Simulation summary

HSE06 on r2SCAN geometries gives an O atom (bonded to 2 Ga and 1 Zn; 2.46 Å from the defect) at interstitial H (charge -1; as H on metal; nearest metals Ga at 1.5 Å, Zn at 2.1 Å, Ga at 2.5 Å, Ga at 2.8 Å and Ga at 2.9 Å) in amorphous GaZnO_x (Ga/Zn = 5/1) (remark: such values missed their lab check; a learned potential made the glass; usually not the lowest form at this charge) a ¹⁷O quadrupolar coupling constant C_Q of 5.49 MHz.

LAK on r2SCAN geometries gives an O atom (bonded to 4 In at 2.05 to 2.29 Å) in amorphous In-Ga-Zn oxide (In:Ga:Zn = 10:1:1) (defect-free, quenched sample 6) (remark: such values missed their lab check; a learned potential made the glass) a ¹⁷O quadrupolar coupling constant C_Q of 1.47 MHz.

LAK on r2SCAN geometries gives an O atom (bonded to 2 Ga and 1 Zn; 2.56 Å from the defect) at an O vacancy (charge 0; the missing O was bonded to 1 Ga and 3 Zn; nearest metals Ga at 1.6 Å, Zn at 1.7 Å, Zn at 2.6 Å, Zn at 2.8 Å and Ga at 3.2 Å) in amorphous GaZnO_x (Ga/Zn = 1/5) (remark: such values missed their lab check; a learned potential made the glass) a ¹⁷O quadrupolar coupling constant C_Q of 4.21 MHz.

LAK on r2SCAN geometries gives an O atom (bonded to 2 In and 2 Zn at 1.99 to 2.25 Å) in amorphous InZnO_x (In/Zn = 2/1) (defect-free, quenched sample 8) (remark: such values missed their lab check; a learned potential made the glass) a ¹⁷O quadrupolar coupling constant C_Q of 4.19 MHz.

r2SCAN with semicore states predicts that an O atom (bonded to 1 In and 2 Ga at 1.80 to 2.34 Å) in amorphous In-Ga oxide (In:Ga = 1:5) (defect-free, quenched sample 3) (remark: such values missed their lab check; a learned potential made the glass) has a ¹⁷O quadrupolar coupling constant C_Q of 6.21 MHz.

LAK on r2SCAN geometries gives an O atom (bonded to 3 In and 1 Zn; 3.36 Å from the defect) at an O vacancy (charge +2; the missing O was bonded to 3 In; nearest metals In at 1.9 Å, In at 2.0 Å, In at 2.2 Å, In at 3.7 Å and In at 3.9 Å) in amorphous InZnO_x (In/Zn = 5/1) (remark: such values missed their lab check; a learned potential made the glass) a ¹⁷O quadrupolar coupling constant C_Q of -2.36 MHz.

LAK on r2SCAN geometries predicts that an O atom (bonded to 2 In and 2 Ga; to 2 In and 1 Ga without the defect; 3.87 Å from the defect) at an O vacancy (charge +2; the missing O was bonded to 3 In and 1 Ga; nearest metals In at 2.1 Å, In at 2.2 Å, In at 2.6 Å, Ga at 2.6 Å and In at 3.6 Å) in amorphous InGaO_x (In/Ga = 3/1) (remark: such values missed their lab check; a learned potential made the glass) has a ¹⁷O quadrupolar coupling constant C_Q of 2.54 MHz.

DFT-r2SCAN predicts that an O atom (bonded to 1 Ga and 2 Zn; 3.37 Å from the defect) at an O vacancy (charge +2; the missing O was bonded to 2 In, 1 Ga and 1 Zn; nearest metals In at 2.4 Å, In at 2.5 Å, Ga at 2.6 Å, Zn at 2.9 Å and Zn at 3.0 Å) in a-InGaZnO (In:Ga:Zn = 3:2:1) (remark: such values missed their lab check; a learned potential made the glass) has a ¹⁷O quadrupolar coupling constant C_Q of 5.13 MHz and a quadrupole asymmetry parameter η of 0.50.

HSE06 on r2SCAN geometries predicts that an O atom (bonded to 2 In and 1 Ga; 2.78 Å from the defect) at an O vacancy (charge 0; the missing O was bonded to 2 In, 1 Ga and 1 Zn; nearest metals In at 1.9 Å, Ga at 2.2 Å, Zn at 2.4 Å, In at 2.8 Å and Ga at 3.5 Å) in a-InGaZnO (In:Ga:Zn = 2:3:1) (remark: such values missed their lab check; a learned potential made the glass) has a ¹⁷O quadrupolar coupling constant C_Q of 5.29 MHz.

LAK on r2SCAN geometries predicts that an O atom (bonded to 2 In and 2 Ga; 3.86 Å from the defect) at an O vacancy (charge +2; the missing O was bonded to 1 In and 2 Ga; nearest metals Ga at 2.1 Å, Ga at 2.2 Å, In at 2.3 Å, Ga at 3.2 Å and In at 3.5 Å) in amorphous InGaO_x (In/Ga = 2/1) (remark: such values missed their lab check; a learned potential made the glass) has a ¹⁷O quadrupolar coupling constant C_Q of -2.16 MHz.

HSE06 on r2SCAN geometries predicts that an O atom (bonded to 1 In, 1 Ga and 1 Zn; 3.70 Å from the defect) at interstitial H (charge -1; as a hydroxyl; nearest metals Zn at 2.3 Å, Zn at 2.4 Å, Zn at 2.5 Å, In at 2.9 Å and Zn at 2.9 Å) in a-InGaZnO (In:Ga:Zn = 5:1:6) (remark: such values missed their lab check; a learned potential made the glass; it may ionize in a larger cell; metals trap two of the electrons, and in HSE06 such forms are almost never as stable as charge +1; includes a lasting rearrangement of the glass) has a ¹⁷O quadrupolar coupling constant C_Q of 5.41 MHz.

LAK on r2SCAN geometries predicts that an O atom (bonded to 1 In, 1 Ga and 2 Zn; 3.07 Å from the defect) at an O vacancy (charge +2; the missing O was bonded to 1 In, 1 Ga and 2 Zn; nearest metals Ga at 2.0 Å, Zn at 2.1 Å, Zn at 2.5 Å, In at 2.7 Å and Ga at 3.5 Å) in amorphous In-Ga-Zn oxide (In:Ga:Zn = 1:3:2) (remark: such values missed their lab check; a learned potential made the glass; includes a lasting rearrangement of the glass) has a ¹⁷O quadrupolar coupling constant C_Q of 2.04 MHz.

r2SCAN with semicore states predicts that an O atom (bonded to 1 In and 2 Ga at 1.85 to 2.07 Å) in amorphous InGaO_x (In/Ga = 1/1) (defect-free, quenched sample 6) (remark: such values missed their lab check; a learned potential made the glass) has a ¹⁷O quadrupolar coupling constant C_Q of 4.65 MHz.

LAK on r2SCAN geometries gives an O atom (bonded to 2 In and 1 Zn; to 3 In and 1 Zn without the defect; 3.02 Å from the defect) at an O vacancy (charge 0; the missing O was bonded to 1 In and 3 Zn; nearest metals Zn at 1.6 Å, Zn at 2.1 Å, Zn at 2.3 Å, In at 2.6 Å and Zn at 3.3 Å) in amorphous InZnO_x (In/Zn = 1/5) (remark: such values missed their lab check; a learned potential made the glass) a ¹⁷O quadrupolar coupling constant C_Q of 3.69 MHz.

HSE06 on r2SCAN geometries predicts that an O atom (bonded to 3 In and 1 Zn; 3.92 Å from the defect) at an O vacancy with one H 2.4 Å away (charge -1; as H on metal; the missing O was bonded to 2 In, 1 Ga and 1 Zn; the metals nearest to the vacant site are In at 1.5 Å, In at 1.8 Å, Zn at 2.6 Å, Ga at 2.9 Å and Zn at 3.7 Å) in amorphous In-Ga-Zn oxide (In:Ga:Zn = 5:1:3) (remark: such values missed their lab check; a learned potential made the glass; it may ionize in a larger cell; metals trap two of the electrons, and in HSE06 such forms are almost never as stable as charge +1) has a ¹⁷O quadrupolar coupling constant C_Q of -1.82 MHz.

LAK on r2SCAN geometries gives an O atom (bonded to 1 In, 1 Ga and 1 Zn; 3.27 Å from the defect) at an O vacancy (charge 0; the missing O was bonded to 2 In and 1 Ga; nearest metals Zn at 1.5 Å, Ga at 1.8 Å, In at 2.2 Å, In at 2.4 Å and In at 3.7 Å) in a-InGaZnO (In:Ga:Zn = 1:2:1) (remark: such values missed their lab check; a learned potential made the glass) a ¹⁷O quadrupolar coupling constant C_Q of 4.92 MHz.

LAK on r2SCAN geometries predicts that an O atom (bonded to 1 In and 2 Zn; 3.09 Å from the defect) at interstitial H (charge -1; as H on metal; nearest metals In at 1.8 Å, Ga at 1.9 Å, Zn at 2.5 Å, Zn at 3.2 Å and In at 3.3 Å) in a-InGaZnO (In:Ga:Zn = 2:1:3) (remark: such values missed their lab check; a learned potential made the glass; usually not the lowest form at this charge; includes a lasting rearrangement of the glass) has a ¹⁷O quadrupolar coupling constant C_Q of 4.76 MHz.

LAK on r2SCAN geometries predicts that an O atom (bonded to 3 Ga; 1.54 Å from the defect) at interstitial H (charge +1; as a hydroxyl; nearest metals Ga at 2.3 Å, Ga at 2.4 Å, Ga at 2.4 Å, Ga at 2.5 Å and Ga at 2.9 Å) in amorphous Ga2O3 (remark: such values missed their lab check; a learned potential made the glass) has a ¹⁷O quadrupolar coupling constant C_Q of 3.02 MHz.

HSE06 on r2SCAN geometries predicts that an O atom (bonded to 1 Ga and 2 Zn; 3.08 Å from the defect) at an O vacancy (charge 0; the missing O was bonded to 1 Ga and 3 Zn; nearest metals Zn at 1.6 Å, Ga at 1.6 Å, Zn at 1.8 Å, Ga at 3.0 Å and Zn at 3.0 Å) in amorphous GaZnO_x (Ga/Zn = 1/1) (remark: such values missed their lab check; a learned potential made the glass) has a ¹⁷O quadrupolar coupling constant C_Q of -6.05 MHz.

HSE06 on r2SCAN geometries predicts that an O atom (bonded to 1 In and 3 Zn; 3.87 Å from the defect) at interstitial H (charge -1; as a hydroxyl; nearest metals Zn at 2.5 Å, In at 2.6 Å, Zn at 2.9 Å, In at 2.9 Å and Zn at 3.4 Å) in amorphous In-Ga-Zn oxide (In:Ga:Zn = 1:1:4) (remark: such values missed their lab check; a learned potential made the glass; metals trap two of the electrons, and in HSE06 such forms are almost never as stable as charge +1; includes a lasting rearrangement of the glass) has a ¹⁷O quadrupolar coupling constant C_Q of -3.34 MHz.

HSE06 on r2SCAN geometries gives an O atom (bonded to 1 In, 1 Ga and 2 Zn; 3.17 Å from the defect) at interstitial H (charge -1; as a hydroxyl; nearest metals In at 2.4 Å, In at 2.6 Å, Zn at 2.6 Å, Zn at 2.8 Å and Ga at 2.9 Å) in amorphous InGaZnO4 (cooled at 270 K/ps) (remark: such values missed their lab check; a learned potential made the glass; it may ionize in a larger cell; metals trap two of the electrons, and in HSE06 such forms are almost never as stable as charge +1; includes a lasting rearrangement of the glass) a ¹⁷O quadrupolar coupling constant C_Q of -3.42 MHz.

LAK on r2SCAN geometries predicts that an O atom (bonded to 1 In and 3 Zn; 2.96 Å from the defect) at an O vacancy with one H 3.6 Å away (charge -1; as H on metal; the missing O was bonded to 2 In and 1 Zn; the metals nearest to the vacant site are In at 1.6 Å, In at 2.1 Å, In at 2.2 Å, Zn at 2.6 Å and Zn at 3.1 Å) in amorphous In-Ga-Zn oxide (In:Ga:Zn = 3:1:1) (remark: such values missed their lab check; a learned potential made the glass; it may ionize in a larger cell; metals trap two of the electrons, and in HSE06 such forms are almost never as stable as charge +1) has a ¹⁷O quadrupolar coupling constant C_Q of -3.29 MHz.

DFT-r2SCAN gives an O atom (bonded to 1 In and 2 Ga; 2.83 Å from the defect) at an O vacancy holding one H (charge -1; as H on metal; the missing O was bonded to 1 In, 1 Ga and 2 Zn; nearest metals Zn at 1.9 Å, Zn at 2.0 Å, Ga at 2.2 Å, In at 2.2 Å and Ga at 3.4 Å) in a-InGaZnO (In:Ga:Zn = 1:4:1) (remark: such values missed their lab check; a learned potential made the glass; metals trap two of the electrons, and in HSE06 such forms are almost never as stable as charge +1; includes a lasting rearrangement of the glass) a ¹⁷O quadrupolar coupling constant C_Q of 5.52 MHz and a quadrupole asymmetry parameter η of 0.36.

DFT-r2SCAN gives an O atom (bonded to 1 In, 1 Ga and 2 Zn; 3.92 Å from the defect) at interstitial H (charge +1; as a hydroxyl; nearest metals Zn at 2.3 Å, Zn at 2.4 Å, Zn at 2.5 Å, Zn at 2.6 Å and In at 2.8 Å) in a-InGaZnO (In:Ga:Zn = 1:3:6) (remark: such values missed their lab check; a learned potential made the glass; includes a lasting rearrangement of the glass) a ¹⁷O quadrupolar coupling constant C_Q of -2.46 MHz and a quadrupole asymmetry parameter η of 0.60.

HSE06 on r2SCAN geometries predicts that an O atom (of a hydroxyl; neighbours Zn at 2.01 Å (which has 4 O), Zn at 2.02 Å (4 O), Zn at 2.03 Å (3 O); H at 0.987 Å; 0.99 Å from the defect) at interstitial H (charge -1; as a hydroxyl; nearest metals Zn at 2.4 Å, Zn at 2.4 Å, Zn at 2.5 Å, Zn at 2.8 Å and In at 2.9 Å) in a-InGaZnO (In:Ga:Zn = 1:1:2) (remark: such values missed their lab check; a learned potential made the glass; it may ionize in a larger cell; metals trap two of the electrons, and in HSE06 such forms are almost never as stable as charge +1; includes a lasting rearrangement of the glass) has a ¹⁷O quadrupolar coupling constant C_Q of -5.36 MHz and a quadrupole asymmetry parameter η of 0.17.

HSE06 on r2SCAN geometries gives an O atom (bonded to 4 In; 3.66 Å from the defect) at interstitial H (charge -1; as a hydroxyl; nearest metals In at 2.3 Å, In at 2.7 Å, In at 2.7 Å, In at 2.8 Å and In at 3.1 Å) in amorphous In2O3 (remark: such values missed their lab check; a learned potential made the glass; it may ionize in a larger cell; metals trap two of the electrons, and in HSE06 such forms are almost never as stable as charge +1; includes a lasting rearrangement of the glass) a ¹⁷O quadrupolar coupling constant C_Q of -3.20 MHz.

DFT-r2SCAN predicts that an O atom (bonded to 1 In and 3 Zn; 2.63 Å from the defect) at an O vacancy holding one H (charge -1; as H on metal; the missing O was bonded to 1 In and 3 Zn; nearest metals Zn at 1.9 Å, Zn at 2.1 Å, In at 2.3 Å, Zn at 2.4 Å and Zn at 2.8 Å) in amorphous InZnO_x (In/Zn = 1/2) (remark: such values missed their lab check; a learned potential made the glass; it may ionize in a larger cell; metals trap two of the electrons, and in HSE06 such forms are almost never as stable as charge +1; the sign means little, as η is near 1) has a ¹⁷O quadrupolar coupling constant C_Q of -1.61 MHz and a quadrupole asymmetry parameter η of 0.97.

HSE06 on r2SCAN geometries predicts that an O atom (bonded to 2 In and 2 Zn; 3.97 Å from the defect) at an O vacancy holding one H (charge -1; as H on metal; the missing O was bonded to 2 In and 1 Ga; nearest metals In at 2.0 Å, In at 2.1 Å, Ga at 2.1 Å, Zn at 2.7 Å and Zn at 3.2 Å) in a-InGaZnO (In:Ga:Zn = 2:1:1) (remark: such values missed their lab check; a learned potential made the glass; it may ionize in a larger cell; metals trap two of the electrons, and in HSE06 such forms are almost never as stable as charge +1) has a ¹⁷O quadrupolar coupling constant C_Q of -4.21 MHz.

LAK on r2SCAN geometries gives an O atom (bonded to 1 In and 2 Ga; 2.83 Å from the defect) at an O vacancy holding one H (charge +1; as H on metal; the missing O was bonded to 1 In and 3 Ga; nearest metals Ga at 1.9 Å, Ga at 1.9 Å, Ga at 2.4 Å, In at 2.7 Å and Ga at 3.2 Å) in amorphous In-Ga oxide (In:Ga = 1:2) (remark: such values missed their lab check; a learned potential made the glass; the sign means little, as η is near 1) a ¹⁷O quadrupolar coupling constant C_Q of -4.68 MHz.

HSE06 on r2SCAN geometries predicts that an O atom (bonded to 4 In; 2.23 Å from the defect) at interstitial H (charge -1; as a hydroxyl; nearest metals Ga at 2.3 Å, In at 2.6 Å, In at 2.8 Å, In at 2.8 Å and Ga at 3.0 Å) in amorphous In-Ga-Zn oxide (In:Ga:Zn = 3:1:2) (remark: such values missed their lab check; a learned potential made the glass; it may ionize in a larger cell; metals trap two of the electrons, and in HSE06 such forms are almost never as stable as charge +1) has a ¹⁷O quadrupolar coupling constant C_Q of -2.61 MHz.

HSE06 on r2SCAN geometries predicts that an O atom (bonded to 2 Ga and 1 Zn; 3.28 Å from the defect) at an O vacancy (charge +2; the missing O was bonded to 1 Ga and 3 Zn; nearest metals Zn at 2.3 Å, Zn at 2.4 Å, Zn at 2.7 Å, Ga at 3.0 Å and Ga at 3.5 Å) in amorphous GaZnO_x (Ga/Zn = 1/2) (remark: such values missed their lab check; a learned potential made the glass) has a ¹⁷O quadrupolar coupling constant C_Q of 4.86 MHz.

HSE06 on r2SCAN geometries predicts that an O atom (bonded to 3 In; 3.22 Å from the defect) at an O vacancy holding one H (charge +1; as H on metal; the missing O was bonded to 3 In and 1 Zn; nearest metals Zn at 1.8 Å, In at 2.2 Å, In at 2.3 Å, In at 2.8 Å and In at 2.9 Å) in amorphous In-Zn oxide (In:Zn = 1:1) (remark: such values missed their lab check; a learned potential made the glass) has a ¹⁷O quadrupolar coupling constant C_Q of 4.71 MHz.